With DFT (PBEsol), we obtain for Sc₄Ni₅Zn (space group P4/mmm, no. 123) a bulk modulus of 125 GPa.